Simulation summary

formula & space group & system & method & remark & result \\
\hline
thermally activated (plasma-free) ALD of WSi$_2$ on tetragonal WSi$_2$(112) with Si termination, half-cycles in the order WOF$_4$, SiH$_2$I$_2$ & - & doses: 10 Pa for 2 s then 100 Pa for 10 s, with 5 s purges & a mean-field microkinetic model on rev-vdW-DF2 (worse than guessing on published processes) & this model missed its lab check; some by-products' volatility is assumed; saturation is unsure, as dense layers rebuild the surface; no growth of WSi2, with solid SiO2 favoured; that may be false, as this functional puts deposition too far uphill; not yet steady & net Si growth per cycle at 200 °C -0.013 atoms/nm²; net W growth per cycle at 200 °C 0.015 atoms/nm²; net Si growth per cycle at 300 °C 0.051 atoms/nm²; net W growth per cycle at 300 °C 0.025 atoms/nm² \\
vapor-phase ligand metathesis of TiI4 with Al(C2H5)3 giving Ti(C2H5)I3 and Al(C2H5)2I & - & - & r²SCAN-D4//ωB97X-D3(BJ) & not checked against measurements & enthalpy change of the reaction at 298 K -15.6 kJ/mol \\
*CH$_3$CNHCH → *CH$_3$CNHC + *H over Rh(111) & - & - & harmonic transition-state theory on r²SCAN+rVV10//rev-vdW-DF2 & the same calculation in rev-vdW-DF2 missed its lab check on barriers; the slab's lower magnetic state isn't used & log10(k$_f$/s⁻¹) at 200 °C 7.1; log10(k$_f$/s⁻¹) at 300 °C 8.2; log10(k$_f$/s⁻¹) at 400 °C 9.0; common logarithm of the rate constant of the back reaction in s⁻¹ per site, at 300 °C and unit coverages 7.6 \\
amorphous In-Zn mixed oxide with a molar In-to-Zn ratio of 1:5 & - & O atom (bonded to 4 Zn at 1.94 to 2.24 Å), undefected host, quenched structure no. 2 & HSE06 on r²SCAN geometries & such values missed their lab check; a learned potential made the glass & ¹⁷O quadrupolar coupling constant C_Q 3.10 MHz \\
gaseous MoCl⁻ & - & septet, anion of: molybdenum monochloride & ωB97X-D3(BJ) & a ground state's spin is unsure & Hirshfeld atomic charge of Mo -0.47 e; Hirshfeld atomic charge of Cl -0.53 e; Hirshfeld ρ$_s$(Mo) 5.85; Hirshfeld ρ$_s$(Cl) 0.15 \\
methylated amorphous SiO2 (a model of SiOCH), with 2.8 Si-CH3 and 1.4 OH per nm², carrying the product of O-H* + RuCp2 → O-Ru(C5H5)* + CpH & - & H2 adsorbed, 1.45 nm² cell & transition-state theory on r²SCAN+rVV10 & not checked against measurements; one patch of a glass that a learned potential made; the slab may have a lower form & Arrhenius activation energy of molecular desorption at 250 °C 0.40 eV; log10(ν$_{des}$ / s⁻¹) for desorption of the intact molecule at 250 °C 15.3; decadic logarithm of the molecular desorption rate constant in s⁻¹ at 150 °C 10.5; decadic logarithm of the molecular desorption rate constant in s⁻¹ at 250 °C 11.5; decadic logarithm of the molecular desorption rate constant in s⁻¹ at 350 °C 12.1; decadic logarithm of the molecular desorption rate constant in s⁻¹ at 450 °C 12.5 \\
single Cu adatom at a close-packed step on vicinal W(110) & - & - & transition-state theory on r²SCAN+rVV10 & this method missed its lab check on barriers; the slab's magnetism may be an artefact & hopping rate per path along the step edge, at its foot, at 25 °C 400000 s⁻¹; hopping rate per path along the step edge, at its foot, at 100 °C 9.5e+06 s⁻¹; hopping rate per path along the step edge, at its foot, at 250 °C 3.5e+08 s⁻¹; hopping rate per path along the step edge, at its foot, at 400 °C 2.6e+09 s⁻¹ \\
clean Si-Co-Si trilayer-terminated CoSi$_2$(111) & - & Si atom (in C8H21N2Si; bonded to H and 2 N, and to Co of the surface) of reacted SiH2(NEt2)2 (split into C8H21N2Si (on Co and Si) and H (on Co)), at a coverage of 0.91/nm² & RPBE ΔSCF on r²SCAN+rVV10 geometries & not checked against measurements; other products may be lower & core-level Si 2p3/2 binding-energy shift (relative to Si bonded to 2 H and 2 N in gaseous SiH2(NEt2)2, after adding the adsorbate-free surface's work function) -0.06 eV \\
amorphous Si$_3$N$_4$ with surface densities of 4.3 NH$_2$ and 4.3 NH per nm² & - & reaction RuCpEt(CO)2 → Ru(C5H5)Et(CO)* + CO (RuCpEt(CO)2 = dicarbonyl(cyclopentadienyl)(ethyl)ruthenium) at a full inhibitor layer of acetic acid (bound by AcOH + NH2* → C2H3O2* + NH3; 4.3 per nm²), less one molecule per cell,, in-plane cell area 1.16 nm² & r²SCAN+rVV10 & not checked against measurements; its edge-sharing tetrahedra may be unusually reactive; one patch of a glass that a learned potential made; the separated products may be too high; the slab has a lower form & reaction energy from the separated reactants to the separated products 1.25 eV \\
gas-phase reaction GaMe2(NiPr2) → GaMe2 + NiPr2 & - & - & a collision-limit estimate on ωB97M-V//PBE0-D3(BJ) & not checked against measurements & log10 of an upper bound on the high-pressure rate constant in s⁻¹ at 200 °C -15.9; log10 of an upper bound on the high-pressure rate constant in s⁻¹ at 300 °C -9.7; log10 of an upper bound on the high-pressure rate constant in s⁻¹ at 400 °C -5.3 \\
the gas-phase dissociative electron attachment e⁻ + SiH2Br → SiHBr⁻ + H & - & - & B2GP-PLYP-D3(BJ)//ωB97X-D3(BJ) & not checked against measurements & thermochemical threshold at 0 K 1.23 eV \\
YNi4Si & Cmmm & with the a axis shorter than b & RPBE & not checked against measurements & ρλ along the a axis at constant λ 15.4 ×10⁻¹⁶ Ω m²; product of bulk resistivity and electron mean free path for current along b, with constant mean free path 9.87 ×10⁻¹⁶ Ω m²; ρ₀λ product along c (constant mean free path approximation) 10.7 ×10⁻¹⁶ Ω m²; direction-averaged ρ₀λ product (constant mean free path approximation) 11.6 ×10⁻¹⁶ Ω m² \\
*CH$_3$CH(CH$_3$)CH$_3$ → *CH$_3$CH(CH$_2$)CH$_3$ + *H on the Al/Co-terminated CoAl(110) facet & - & - & harmonic transition-state theory on rev-vdW-DF2 & this method missed its lab check on barriers & log10(k$_f$/s⁻¹) at 200 °C 6.1; log10(k$_f$/s⁻¹) at 300 °C 7.2; log10(k$_f$/s⁻¹) at 400 °C 8.0; common logarithm of the rate constant of the back reaction in s⁻¹ per site, at 300 °C and unit coverages 4.8; log10 of the reactive sticking coefficient at 300 °C -4.4 \\
fully passivated Si(100)-2×1 with one OH on each dimer atom along one side of the row and one H on each along the other & - & gain peak (mostly the O-H stretch of hydrogen-bonded OH bonded to Si) in the infrared difference spectrum (after less before, reacting groups only, field normal to the surface, 20 cm-1 line width) of the step O-H* + Hf(NEtMe)4 → O-Hf(NEtMe)3* + HNEtMe, 1.2 nm² per periodic cell & r²SCAN+rVV10 & the product may have lower forms & harmonic frequency ω 3068 1/cm \\
bare Mo(110) & - & reaction Ru(tmm)(CO)3 → Ru(tmm)(CO)2* + CO* (Ru(tmm)(CO)3 = tricarbonyl(trimethylenemethane)ruthenium) at a full inhibitor layer of acetic acid (bound by AcOH → C2H3O* + O* + ½ H2; 3.9 per nm²), less one molecule per cell,, 1.54 nm² cell, gas at 10 Pa & transition-state theory on optB88-vdW//r²SCAN+rVV10 & not checked against measurements; from a constrained structure, not a true saddle; the inhibitors move aside, over an unknown barrier; the top may be a constrained point on the way into the layer; with estimated vibrations & log10 of the site-normalised net rate (s⁻¹) at 150 °C, parallel reactions not considered -11.2; log10 of the site-normalised net rate (s⁻¹) at 250 °C, parallel reactions not considered -9.6; log10 of the site-normalised net rate (s⁻¹) at 350 °C, parallel reactions not considered -8.6 \\
Mo(C$_6$H$_6$)$_2$ adsorbed on the clean α-MoO$_3$(010) surface & - & undissociated, 0.77 molecules/nm² & RPBE-D3//r²SCAN+rVV10 & not checked against measurements; its spin isn't that in which it was relaxed; the gap nearly closes, so it's sensitive to the cell and method; at best metastable, as a reacted form is lower in r2SCAN+rVV10 & adsorption energy (negative if bound) -1.92 eV \\
gas-phase dissociative electron attachment e⁻ + IrCp(CO)(CNMe) → IrCp(CNMe)⁻ + CO & - & CNMe: methyl isocyanide & B2GP-PLYP-D3(BJ)//ωB97X-D3(BJ) & not checked against measurements & thermochemical threshold at 0 K 1.70 eV \\
transition state in the aqueous cleavage of the As-O bond of As(OH)2-OAs(OH)2 (a cluster model of the native oxide of a III-V compound of As) by H3PO4 & - & 3 further explicit waters, etchant at 1 mol/L, direct path with no adduct; at this point: As-O forms and As-O breaks & B3LYP-D4/C-PCM & - & As(central)–O(leaving) bond length 2.129 Å; absolute value of the imaginary frequency 53 1/cm; interatomic distance r(As-O) for the developing bond 2.318 Å; angle between the incoming and leaving groups at the reaction center 173 ° \\
an isolated pair of neutral S and Kr atoms & - & lowest electronic state found, relative to the separate atoms & scalar-relativistic ωB97M-V & not checked against measurements & interatomic potential at 1.1 Å 77.95 eV; interatomic potential at 1.2 Å 51.06 eV; interatomic potential at 1.3 Å 33.16 eV; interatomic potential at 1.4 Å 21.40 eV; interatomic potential at 1.5 Å 13.75 eV; interatomic potential at 1.6 Å 8.804 eV \\
SiO2 on diamond(111) & - & C atom (bonded to 4 C at 1.54 to 1.55 Å; 1.2 Å into the diamond from the interface) in a stack & PBEsol ΔSCF on HSE06 geometries & atoms' shifts narrowly missed their lab check; one small model of the interface & core-level C 1s binding-energy shift (relative to the mean line inside the diamond) -0.21 eV; initial-state part of the C 1s shift (relative to the mean line inside the diamond) -0.30 eV; final-state (screening) part of the C 1s shift (relative to the mean line inside the diamond) 0.09 eV \\
bare Si0.5Ge0.5(100), with buckled dimers (p(2×2)) versus amorphous SiO2 with 4.1 OH per nm² & - & initial uptake of PCl3 with no inhibitor, precursor at 10 Pa & transition-state theory on optB88-vdW//r²SCAN+rVV10 (no better than guessing on published processes) & r2SCAN+rVV10 missed its lab check on sticking probabilities; first steps on ideal surfaces, not a film's selectivity; one patch of a glass that a learned potential made; the slab has a lower form; this approach missed its lab check on selectivity; uptake on bare SiGe may be too high & log10 of the uptake rate on bare SiGe over that on SiO2 (400 °C) 8.8; log10 of the uptake rate on bare SiGe over that on SiO2 (500 °C) 7.9 \\
gaseous Zr2(NMe2)8 in the saturated vapor over solid Zr2(NMe2)8 & - & C2/c molecular solid, 2 f.u. in each primitive cell, hypothetical packing borrowed from the analogous hafnium compound & rev-vdW-DF2 & this method missed its lab check on differences between like compounds; melting and decomposition are ignored; this method overstates metal-organics' vapor pressures, on average over tenfold; a very soft mode may overstate the entropy and pressure; this functional's sublimation energies depend on the pseudopotentials & amount fraction at the temperature at which the equilibrium vapour pressure is 1 Torr 1.5e-10 \\
amorphous In-Zn oxide (In:Zn = 2:1) & - & Zn atom (with a share of the trapped electrons; neighbours O at 1.90, 1.94 and 2.19 Å; nearest metal In at 2.72 Å; 1.76 Å from the defect) at an O vacancy holding one H (charge -1; as H on metal; the missing O was bonded to 3 In and 1 Zn; nearest metals Zn at 1.8 Å, In at 1.8 Å, In at 2.2 Å, Zn at 2.9 Å and In at 3.2 Å) & LAK ΔSCF on r²SCAN geometries & not checked against measurements; a learned potential made the glass; it may ionize in a larger cell; metals trap two of the electrons, and in HSE06 such forms are almost never as stable as charge +1; without the cell's charged background, about 0.2 eV higher per unit of positive charge & Zn 2p core-level shift (CLS) from the mean Zn binding energy in the pristine film -0.07 eV \\
splitting of the Si–Si bond of the SiGe model cluster SiH$_2$(OH)-Si(SiH$_3$)$_2$GeH$_3$ in water with HF$_2$⁻ as the etching species & - & plus 3 explicit H2O, etchant conc. 1 M, proceeding associatively & r²SCAN-D4/SMD//B3LYP-D4 & this method missed its lab check & G$_{rel}$ of the 4th TS (H transfer, 25 °C, zero at separated reactants) 20.7 kJ/mol; Gibbs free energy of the product complex relative to the separated reactants at 25 °C -80.8 kJ/mol \\
amorphous In-Ga-Zn oxide (In:Ga:Zn = 2:2:1) & - & O atom (bonded to 3 In; 2.36 Å from the defect) at interstitial H (charge -1; as a hydroxyl; nearest metals In at 2.6 Å, In at 2.6 Å, In at 2.8 Å, Zn at 3.1 Å and In at 3.2 Å) & DFT-r2SCAN & not checked against measurements; a learned potential made the glass; metals trap two of the electrons, and in HSE06 such forms are almost never as stable as charge +1; includes a lasting rearrangement of the glass; without the cell's charged background, about 0.2 eV higher per unit of positive charge; with the core hole its sign may differ & initial-state O 1s binding energy relative to the average for oxygen in the defect-free film -0.60 eV; O 1s binding energy shift in the initial-state approximation, relative to the same atom without the defect -0.37 eV \\
gas-phase electron-impact dissociative ionization e + Re(O)H → ReO⁺ + H + 2e & - & - & B2GP-PLYP-D3(BJ)//ωB97X-D3(BJ) & not checked against measurements; a ground state's spin is unsure & thermochemical threshold at 0 K 12.02 eV \\
pair of neutral Na and Zn atoms in vacuum & - & lowest-energy state found, with respect to the isolated atoms & scalar-relativistic LDA & not checked against measurements & interatomic potential at 0.15 Å 11027.7 eV; interatomic potential at 0.2 Å 6313.3 eV; interatomic potential at 0.25 Å 4031.3 eV; interatomic potential at 0.3 Å 2647.7 eV; interatomic potential at 0.35 Å 1783.0 eV; interatomic potential at 0.4 Å 1240.2 eV \\
HCOOH* decomposition to CHOH* + O* over Ru(0001) in the presence of coadsorbed ethylcyclopentadienyl (EtCp) at 1.9 nm⁻² & - & slab cell with a surface area of 1.59 nm² & rev-vdW-DF2 & not checked against measurements; an adsorbed state may be short-lived & reaction energy for separately adsorbed reactants and products -0.50 eV \\
gas-phase reaction of PtCl2(CO) with N2H4 giving the oxidative-addition product Pt(NH2)2Cl2(CO) & - & - & ωB97M-V//ωB97X-D3(BJ) & spin-contaminated & Eckart tunneling correction factor for the highest transition state at 100 °C 1.2; Eckart tunneling correction factor for the highest transition state at 200 °C 1.1; Eckart tunneling correction factor for the highest transition state at 300 °C 1.1; Eckart tunneling correction factor for the highest transition state at 400 °C 1 \\
aqueous cleavage of the Si-Cl bond of Si(OSiH3)2(OH)-Cl (a cluster model of SiO2 with leftover Cl) by acid hydrolysis with H3O⁺ & - & plus 3 explicit H2O, etchant conc. 1 M, proceeding associatively & r²SCAN-D4/SMD//B3LYP-D4 & this method missed its lab check; probably too high, as the hydronium must stay beside the bond & G$_{rel}$ of the reactant complex (RC) at 25 °C, with the infinitely separated reactants set to zero 32.0 kJ/mol; G$_{rel}$ of the 1st TS (forming Si–O bond, 25 °C, zero at separated reactants) 65.8 kJ/mol; relative Gibbs energy of the intermediate adduct (25 °C, separated reactants taken as zero) 56.9 kJ/mol; Gibbs free energy ΔG at 25 °C of the second transition state, in which the Si–Cl bond breaks and H is transferred, referenced to infinitely separated reactants 64.5 kJ/mol; Gibbs free energy of the product complex relative to the separated reactants at 25 °C 22.2 kJ/mol \\
non-crystalline InGaZnO$_4$ & - & reaction In-O + H2O → In-OH + H-O of one molecule with one In-O bond, at one 2.13 Å bond picked for a low transition state, with the attacked In bonded to 5 O, and the leaving O to 1 Ga and 2 In at angles of 94° and 120° to the bond, at the transition state & r²SCAN+rVV10 & a learned potential made the glass; the attacked bond doesn't fully break & imaginary-mode wavenumber with the rest of the host held rigid 345 1/cm; distance of the departing oxygen atom from the attacked indium atom 2.40 Å; distance of the molecule's oxygen atom from the attacked indium atom 2.22 Å; distance between the attacking molecule's oxygen and the transferring hydrogen 1.26 Å; O···H distance (leaving atom to transferred atom) 1.13 Å \\
bare monoclinic HfO2(001) & - & etch step NF3(g) → F (on 2 Hf) + NF2 (on 1 Hf) (NF3 breaking its N-F bond), 1.06 nm² cell & rev-vdW-DF2//r²SCAN+rVV10 & not checked against measurements; its electronic state is in doubt; the surface is metastable, as it has a lower form & transition-state energy relative to the final state, E$_{TS}$ − E$_{FS}$ 0.49 eV \\